Relaxed structures from a DFT study of CH3CH2OH adsorbed on Ru(0001) precovered with 1.9 chd per nm²

They can include metastable forms and reference structures, such as a clean host or a free molecule. Learned potentials proposed many of the starting structures, and made any amorphous part.

A slab (C20H30ORu100), relaxed in rev-vdW-DF2 with the first 50 atoms held:
151
Lattice="13.5531 0 0 -6.7765 11.7373 0 0 0 25" pbc="T T F"
Ru 0 1.565 6
Ru 2.711 1.565 6
Ru 5.421 1.565 6
Ru 8.132 1.565 6
Ru 10.842 1.565 6
Ru -1.355 3.912 6
Ru 1.355 3.912 6
Ru 4.066 3.912 6
Ru 6.777 3.912 6
Ru 9.487 3.912 6
Ru -2.711 6.26 6
Ru 0 6.26 6
Ru 2.711 6.26 6
Ru 5.421 6.26 6
Ru 8.132 6.26 6
Ru -4.066 8.607 6
Ru -1.355 8.607 6
Ru 1.355 8.607 6
Ru 4.066 8.607 6
Ru 6.776 8.607 6
Ru -5.421 10.955 6
Ru -2.711 10.955 6
Ru 0 10.955 6
Ru 2.711 10.955 6
Ru 5.421 10.955 6
Ru 1.355 0.782 8.138
Ru 4.066 0.782 8.138
Ru 6.777 0.782 8.138
Ru 9.487 0.782 8.138
Ru 12.198 0.782 8.138
Ru 0 3.13 8.138
Ru 2.711 3.13 8.138
Ru 5.421 3.13 8.138
Ru 8.132 3.13 8.138
Ru 10.843 3.13 8.138
Ru -1.355 5.477 8.138
Ru 1.355 5.477 8.138
Ru 4.066 5.477 8.138
Ru 6.777 5.477 8.138
Ru 9.487 5.477 8.138
Ru -2.711 7.825 8.138
Ru 0 7.825 8.138
Ru 2.711 7.825 8.138
Ru 5.421 7.825 8.138
Ru 8.132 7.825 8.138
Ru -4.066 10.172 8.138
Ru -1.355 10.172 8.138
Ru 1.355 10.172 8.138
Ru 4.066 10.172 8.138
Ru 6.777 10.172 8.138
Ru 1.358 3.917 10.25
Ru 0.015 1.561 10.289
Ru 2.714 1.569 10.265
Ru 5.414 1.566 10.288
Ru 8.13 1.569 10.267
Ru 10.835 1.564 10.284
Ru -1.356 3.917 10.28
Ru 4.063 3.912 10.274
Ru 6.785 3.919 10.284
Ru 9.483 3.908 10.252
Ru -2.711 6.265 10.266
Ru -0.008 6.254 10.28
Ru 2.707 6.258 10.281
Ru 5.424 6.26 10.288
Ru 8.135 6.261 10.265
Ru -4.063 8.601 10.28
Ru -1.356 8.61 10.255
Ru 1.361 8.608 10.281
Ru 4.061 8.6 10.269
Ru 6.761 8.611 10.29
Ru -2.701 10.949 10.256
Ru -5.422 10.957 10.273
Ru 0 10.952 10.274
Ru 2.705 10.962 10.264
Ru 5.415 10.954 10.257
Ru 6.778 0.792 12.336
Ru 12.201 0.811 12.314
Ru 0.01 3.119 12.324
Ru 8.132 3.141 12.334
Ru 10.852 3.117 12.323
Ru 5.462 3.171 12.33
Ru 1.391 5.481 12.323
Ru 4.064 5.481 12.33
Ru 6.781 5.459 12.332
Ru -0.002 7.813 12.328
Ru 2.694 7.779 12.329
Ru 8.105 7.869 12.32
Ru -4.071 10.153 12.324
Ru -1.377 10.168 12.322
Ru 6.783 10.156 12.32
Ru 1.337 0.764 12.397
Ru 4.069 0.799 12.371
Ru 9.536 0.807 12.379
Ru 2.764 3.156 12.392
Ru -1.324 5.466 12.402
Ru 9.483 5.501 12.38
Ru 5.412 7.814 12.388
Ru -2.755 7.85 12.385
Ru 1.322 10.176 12.398
Ru 4.062 10.208 12.359
C 10.131 0.386 14.446
H 7.079 0.632 14.391
H 0.262 2.837 14.394
H -0.223 7.597 14.37
C 3.65 10.659 14.442
C 2.51 0.356 14.48
C 3.653 1.242 14.452
C 3.32 2.697 14.462
C -2.441 5.084 14.485
C 9.957 5.958 14.45
C -3.275 7.416 14.464
C 2.483 9.804 14.482
C 1.163 0.843 14.578
C -1.102 5.588 14.582
H 6.462 8.44 14.559
C 1.153 10.332 14.58
H 11.041 0.966 14.697
H 4.213 3.296 14.718
H 10.943 4.017 14.704
H -4.173 8.011 14.719
O 5.602 7.975 14.715
H 2.639 8.736 14.702
H -4.089 11.026 14.689
H 0.423 0.088 14.871
H -0.35 4.854 14.884
H 0.392 9.61 14.893
H 4.549 0.898 14.989
H 9.067 5.603 14.991
H 3.943 5.917 15
H 6.448 6.07 14.95
H 4.535 10.287 14.975
C 7.702 0.003 15.102
C 0.9 2.239 15.115
C -0.85 6.992 15.099
C 8.996 0.759 15.405
H 8.814 1.846 15.397
C 2.173 3.028 15.422
H 1.964 4.111 15.426
C -2.129 7.765 15.416
H -1.935 8.851 15.412
C 5.84 6.795 15.532
C 4.506 6.2 15.909
H 0.256 2.174 16.013
H -0.19 6.944 15.987
H 0.284 11.696 16.003
H 9.319 0.489 16.433
H 2.504 2.76 16.449
H 6.414 7.107 16.421
H -2.444 7.496 16.447
H 4.655 5.295 16.517
H 3.899 6.918 16.48

A slab (C20H30ORu100), relaxed in rev-vdW-DF2 with the first 50 atoms held:
151
Lattice="13.5531 0 0 -6.7765 11.7373 0 0 0 25" pbc="T T F"
Ru 0 1.565 6
Ru 2.711 1.565 6
Ru 5.421 1.565 6
Ru 8.132 1.565 6
Ru 10.842 1.565 6
Ru -1.355 3.912 6
Ru 1.355 3.912 6
Ru 4.066 3.912 6
Ru 6.777 3.912 6
Ru 9.487 3.912 6
Ru -2.711 6.26 6
Ru 0 6.26 6
Ru 2.711 6.26 6
Ru 5.421 6.26 6
Ru 8.132 6.26 6
Ru -4.066 8.607 6
Ru -1.355 8.607 6
Ru 1.355 8.607 6
Ru 4.066 8.607 6
Ru 6.776 8.607 6
Ru -5.421 10.955 6
Ru -2.711 10.955 6
Ru 0 10.955 6
Ru 2.711 10.955 6
Ru 5.421 10.955 6
Ru 1.355 0.782 8.138
Ru 4.066 0.782 8.138
Ru 6.777 0.782 8.138
Ru 9.487 0.782 8.138
Ru 12.198 0.782 8.138
Ru 0 3.13 8.138
Ru 2.711 3.13 8.138
Ru 5.421 3.13 8.138
Ru 8.132 3.13 8.138
Ru 10.843 3.13 8.138
Ru -1.355 5.477 8.138
Ru 1.355 5.477 8.138
Ru 4.066 5.477 8.138
Ru 6.777 5.477 8.138
Ru 9.487 5.477 8.138
Ru -2.711 7.825 8.138
Ru 0 7.825 8.138
Ru 2.711 7.825 8.138
Ru 5.421 7.825 8.138
Ru 8.132 7.825 8.138
Ru -4.066 10.172 8.138
Ru -1.355 10.172 8.138
Ru 1.355 10.172 8.138
Ru 4.066 10.172 8.138
Ru 6.777 10.172 8.138
Ru 0.021 1.554 10.279
Ru 2.704 1.561 10.282
Ru 5.434 1.569 10.268
Ru 8.13 1.576 10.253
Ru 10.845 1.57 10.284
Ru -1.358 3.906 10.259
Ru 1.35 3.914 10.251
Ru 4.07 3.918 10.269
Ru 6.783 3.919 10.259
Ru 9.493 3.922 10.264
Ru -2.707 6.249 10.28
Ru -0.007 6.255 10.282
Ru 2.711 6.258 10.278
Ru 5.416 6.265 10.279
Ru 8.134 6.267 10.292
Ru -4.078 8.615 10.272
Ru -1.348 8.61 10.278
Ru 1.353 8.616 10.28
Ru 4.07 8.615 10.263
Ru 6.778 8.615 10.284
Ru -5.419 10.944 10.262
Ru 2.695 10.944 10.29
Ru 5.415 10.95 10.255
Ru -2.71 10.955 10.273
Ru -0.005 10.964 10.259
Ru 4.095 0.841 12.303
Ru 9.493 0.811 12.317
Ru 12.191 0.79 12.315
Ru 0.05 3.128 12.31
Ru 5.4 3.147 12.315
Ru 8.122 3.134 12.306
Ru 10.859 3.135 12.339
Ru 2.733 3.152 12.331
Ru 1.38 5.471 12.33
Ru 4.043 5.472 12.334
Ru 0.033 7.78 12.316
Ru 2.72 7.801 12.331
Ru 5.39 7.817 12.327
Ru 8.103 7.82 12.316
Ru -2.692 7.854 12.322
Ru 4.065 10.143 12.321
Ru -4.015 10.188 12.346
Ru -1.358 10.157 12.341
Ru 1.406 0.793 12.445
Ru -1.324 5.456 12.429
Ru 6.748 5.487 12.367
Ru 1.346 10.132 12.446
Ru 6.777 0.848 12.483
Ru 9.472 5.538 12.453
Ru 6.732 10.149 12.489
H 9.687 0.924 14.241
H 12.031 0.927 14.248
H -2.657 8.146 14.217
C -0.008 10.497 14.338
C -4.988 11.187 14.333
C -2.462 4.482 14.373
C 6.424 0.17 14.515
H 11.253 3.389 14.518
H 5.704 4.75 14.478
C 9.732 4.97 14.529
C 9.502 6.385 14.543
H -0.833 9.765 14.488
C 7.511 10.19 14.518
H -3.939 10.829 14.466
C 1.523 0.843 14.614
C 7.464 1.151 14.595
C -1.339 5.366 14.6
C 1.339 10.047 14.618
C 6.148 10.616 14.603
O 6.451 5.327 14.79
H 5.597 7.237 14.798
H 5.416 0.411 14.866
H 2.392 1.45 14.894
H 8.948 4.279 14.852
H -0.405 4.872 14.891
H 8.504 6.691 14.866
H 1.441 8.994 14.908
H 7.803 9.197 14.873
C 12.616 0.31 15.012
C 8.862 0.718 15.005
H 7.161 2.137 14.961
C -2.931 7.319 14.964
H 5.437 9.87 14.971
C 0.285 1.127 15.435
H 0.047 2.204 15.404
C -1.648 6.612 15.404
H -0.796 7.311 15.365
H 3.238 10.664 15.428
C 2.187 10.992 15.441
C 5.882 6.441 15.522
H 3.87 5.672 15.673
H 11.878 0.29 15.837
H 9.209 1.381 15.821
H -3.307 7.964 15.782
H 6.696 6.827 16.156
C 4.679 6.019 16.338
H 0.514 0.884 16.494
H -1.767 6.312 16.467
H 1.846 10.924 16.496
H 4.296 6.876 16.914
H 4.936 5.212 17.04

A slab (C20H30ORu100), relaxed in rev-vdW-DF2 with the first 50 atoms held:
151
Lattice="13.5531 0 0 -6.7765 11.7373 0 0 0 25" pbc="T T F"
Ru 0 1.565 6
Ru 2.711 1.565 6
Ru 5.421 1.565 6
Ru 8.132 1.565 6
Ru 10.842 1.565 6
Ru -1.355 3.912 6
Ru 1.355 3.912 6
Ru 4.066 3.912 6
Ru 6.777 3.912 6
Ru 9.487 3.912 6
Ru -2.711 6.26 6
Ru 0 6.26 6
Ru 2.711 6.26 6
Ru 5.421 6.26 6
Ru 8.132 6.26 6
Ru -4.066 8.607 6
Ru -1.355 8.607 6
Ru 1.355 8.607 6
Ru 4.066 8.607 6
Ru 6.776 8.607 6
Ru -5.421 10.955 6
Ru -2.711 10.955 6
Ru 0 10.955 6
Ru 2.711 10.955 6
Ru 5.421 10.955 6
Ru 1.355 0.782 8.138
Ru 4.066 0.782 8.138
Ru 6.777 0.782 8.138
Ru 9.487 0.782 8.138
Ru 12.198 0.782 8.138
Ru 0 3.13 8.138
Ru 2.711 3.13 8.138
Ru 5.421 3.13 8.138
Ru 8.132 3.13 8.138
Ru 10.843 3.13 8.138
Ru -1.355 5.477 8.138
Ru 1.355 5.477 8.138
Ru 4.066 5.477 8.138
Ru 6.777 5.477 8.138
Ru 9.487 5.477 8.138
Ru -2.711 7.825 8.138
Ru 0 7.825 8.138
Ru 2.711 7.825 8.138
Ru 5.421 7.825 8.138
Ru 8.132 7.825 8.138
Ru -4.066 10.172 8.138
Ru -1.355 10.172 8.138
Ru 1.355 10.172 8.138
Ru 4.066 10.172 8.138
Ru 6.777 10.172 8.138
Ru -0.002 1.56 10.283
Ru 2.705 1.568 10.266
Ru 5.416 1.56 10.278
Ru 8.123 1.577 10.271
Ru 10.825 1.556 10.289
Ru -1.349 3.914 10.298
Ru 1.359 3.912 10.262
Ru 4.063 3.915 10.276
Ru 6.792 3.915 10.286
Ru 9.486 3.912 10.253
Ru -2.718 6.261 10.265
Ru 0 6.263 10.274
Ru 2.704 6.26 10.251
Ru 5.425 6.263 10.279
Ru 8.131 6.255 10.255
Ru -4.065 8.602 10.277
Ru -1.356 8.6 10.265
Ru 1.36 8.604 10.27
Ru 4.07 8.603 10.286
Ru 6.768 8.61 10.284
Ru -2.705 10.946 10.258
Ru -5.429 10.954 10.276
Ru -0.001 10.961 10.257
Ru 2.716 10.964 10.293
Ru 5.419 10.957 10.253
Ru 6.771 0.751 12.345
Ru 12.188 0.752 12.325
Ru 0.007 3.138 12.335
Ru 10.858 3.142 12.331
Ru 5.43 3.181 12.313
Ru -1.345 5.478 12.334
Ru 1.388 5.464 12.32
Ru 4.055 5.488 12.322
Ru 6.782 5.492 12.326
Ru 9.464 5.507 12.323
Ru 2.732 7.812 12.32
Ru 8.13 7.826 12.327
Ru 1.39 10.123 12.306
Ru -4.113 10.151 12.312
Ru 4.069 10.159 12.333
Ru 6.762 10.166 12.327
Ru 1.319 0.781 12.406
Ru 4.064 0.809 12.36
Ru 2.772 3.151 12.382
Ru -2.752 7.85 12.377
Ru 0.038 7.797 12.4
Ru 5.42 7.819 12.393
Ru -1.372 10.145 12.368
Ru 9.472 0.735 12.451
Ru 8.132 3.185 12.49
H 11.098 3.255 14.234
C 8.16 1.067 14.35
C 3.669 1.261 14.444
C 3.371 2.725 14.442
H 0.316 2.968 14.416
H -1.267 5.741 14.37
C -1.515 9.495 14.443
H 7.334 0.337 14.505
C 2.499 0.409 14.488
C 7.817 2.481 14.525
C -2.617 8.485 14.464
C -0.181 8.921 14.481
C 9.51 0.622 14.621
C 1.168 0.936 14.59
C 8.859 3.458 14.597
C 0.051 7.51 14.579
H 6.435 8.476 14.608
H 4.281 3.309 14.684
O 5.591 7.977 14.722
H -3.582 8.95 14.729
H 0.667 9.59 14.699
H -4.131 11.082 14.714
H 0.409 0.205 14.89
H 6.814 2.721 14.892
H 1.07 7.226 14.864
H 2.846 11.308 14.909
H 4.552 0.903 14.995
C 10.264 3.032 14.989
H 8.565 4.447 14.96
H 3.976 5.876 14.958
H 6.474 6.094 14.971
H -1.649 10.43 15.011
C 0.946 2.342 15.122
C -1.04 6.589 15.094
H 11.435 1.246 15.368
C 10.382 1.568 15.418
C 2.244 3.098 15.412
H 2.061 4.185 15.403
H -3.188 6.612 15.418
C -2.341 7.318 15.417
C 5.835 6.802 15.54
H 10.611 3.694 15.806
C 4.505 6.176 15.882
H 0.318 2.293 16.032
H -0.667 6.038 15.979
H 2.576 2.831 16.439
H 3.864 6.883 16.429
H 6.38 7.12 16.445
H -2.258 7.731 16.445
H 10.077 1.494 16.483
H 4.656 5.277 16.499

A slab (C20H30ORu100), relaxed in rev-vdW-DF2 with the first 50 atoms held:
151
Lattice="13.5531 0 0 -6.7765 11.7373 0 0 0 25" pbc="T T F"
Ru 0 1.565 6
Ru 2.711 1.565 6
Ru 5.421 1.565 6
Ru 8.132 1.565 6
Ru 10.842 1.565 6
Ru -1.355 3.912 6
Ru 1.355 3.912 6
Ru 4.066 3.912 6
Ru 6.777 3.912 6
Ru 9.487 3.912 6
Ru -2.711 6.26 6
Ru 0 6.26 6
Ru 2.711 6.26 6
Ru 5.421 6.26 6
Ru 8.132 6.26 6
Ru -4.066 8.607 6
Ru -1.355 8.607 6
Ru 1.355 8.607 6
Ru 4.066 8.607 6
Ru 6.776 8.607 6
Ru -5.421 10.955 6
Ru -2.711 10.955 6
Ru 0 10.955 6
Ru 2.711 10.955 6
Ru 5.421 10.955 6
Ru 1.355 0.782 8.138
Ru 4.066 0.782 8.138
Ru 6.777 0.782 8.138
Ru 9.487 0.782 8.138
Ru 12.198 0.782 8.138
Ru 0 3.13 8.138
Ru 2.711 3.13 8.138
Ru 5.421 3.13 8.138
Ru 8.132 3.13 8.138
Ru 10.843 3.13 8.138
Ru -1.355 5.477 8.138
Ru 1.355 5.477 8.138
Ru 4.066 5.477 8.138
Ru 6.777 5.477 8.138
Ru 9.487 5.477 8.138
Ru -2.711 7.825 8.138
Ru 0 7.825 8.138
Ru 2.711 7.825 8.138
Ru 5.421 7.825 8.138
Ru 8.132 7.825 8.138
Ru -4.066 10.172 8.138
Ru -1.355 10.172 8.138
Ru 1.355 10.172 8.138
Ru 4.066 10.172 8.138
Ru 6.777 10.172 8.138
Ru 5.426 1.569 10.249
Ru -0.002 10.959 10.243
Ru -0.006 1.569 10.261
Ru 2.711 1.571 10.265
Ru 8.137 1.567 10.26
Ru 10.84 1.566 10.263
Ru -1.353 3.911 10.288
Ru 1.361 3.915 10.283
Ru 4.066 3.915 10.278
Ru 6.787 3.916 10.287
Ru 9.486 3.904 10.279
Ru -2.697 6.266 10.269
Ru -0.001 6.267 10.285
Ru 2.711 6.268 10.262
Ru 5.423 6.268 10.28
Ru 8.127 6.264 10.283
Ru -4.067 8.607 10.272
Ru -1.362 8.616 10.26
Ru 1.34 8.596 10.291
Ru 4.06 8.604 10.253
Ru 6.777 8.597 10.263
Ru -5.429 10.952 10.278
Ru -2.7 10.955 10.27
Ru 2.716 10.96 10.284
Ru 5.442 10.951 10.29
Ru 1.386 0.779 12.317
Ru 4.048 0.816 12.325
Ru 6.732 0.788 12.3
Ru 9.484 0.789 12.337
Ru 12.216 0.772 12.318
Ru 2.738 3.127 12.334
Ru 5.404 3.135 12.329
Ru -1.324 5.447 12.311
Ru 1.381 5.478 12.325
Ru 4.055 5.451 12.331
Ru 6.742 5.457 12.326
Ru 9.468 5.505 12.324
Ru -2.718 7.804 12.337
Ru 2.712 7.794 12.321
Ru -4.042 10.231 12.303
Ru 1.362 10.19 12.312
Ru 4.061 10.191 12.321
Ru 0.042 3.126 12.373
Ru 8.108 3.115 12.429
Ru 10.858 3.181 12.447
Ru 8.182 7.843 12.352
Ru -0.009 7.792 12.45
Ru 5.377 7.797 12.474
Ru -1.357 10.228 12.477
Ru 6.824 10.186 12.452
H 9.4 5.782 14.221
H 1.542 10.289 14.241
C -1.385 8.155 14.335
C 7.187 8.812 14.327
H 3.905 10.336 14.254
C 9.217 2.129 14.364
H 9.055 1.037 14.514
H 0.502 1.892 14.468
C 10.578 2.615 14.523
C 10.819 4.027 14.546
H -2.214 7.427 14.485
C 6.124 7.825 14.511
H 8.234 8.442 14.462
C -1.725 9.567 14.511
C 8.1 3.018 14.6
C -0.04 7.703 14.621
C 4.766 8.263 14.59
C 6.934 10.205 14.625
C -0.68 10.542 14.59
O 0.157 2.794 14.703
H 11.354 1.92 14.851
H 7.162 2.528 14.889
H -1.734 4.322 14.879
H 0.055 6.651 14.915
H 6.402 6.826 14.858
H 4.047 7.518 14.946
H -2.733 9.813 14.859
H -5.742 10.796 14.915
H -0.978 11.532 14.948
H 2.113 3.492 14.975
C 9.699 4.962 14.967
C 4.469 9.693 15.011
C 0.715 10.105 15.007
C 8.423 4.25 15.418
H 7.572 4.951 15.404
C 1.151 3.458 15.522
H 1.853 8.31 15.455
C 0.803 8.645 15.454
C 5.701 10.483 15.458
H 5.473 11.562 15.459
H 0.795 4.495 15.626
H 10.077 5.611 15.78
H 3.725 9.672 15.829
H 1.065 10.771 15.819
H 8.559 3.935 16.474
H 0.448 8.584 16.504
H 5.927 10.206 16.509
H 1.655 1.731 16.722
C 1.29 2.761 16.86
H 0.328 2.724 17.39
H 2.018 3.294 17.489
